We ran HSE on a Cu atom occupying a Mo lattice site in 2H-molybdenum ditelluride (space group P6_3/mmc) (remark: this charge state isn't settled) and found that its distance from the Cu atom to its nearest neighbour, Te (charge +1) is 2.63 Å, its displacement of the Cu atom from the lattice site (charge +1) is 0.03 Å, its distance from the Cu atom to its nearest neighbour, Te (charge 0) is 2.62 Å, its displacement of the Cu atom from the lattice site (charge 0) is 0.02 Å, its distance from the Cu atom to its nearest neighbour, Te (charge -1) is 2.59 Å and its displacement of the Cu atom from the lattice site (charge -1) is 0.09 Å.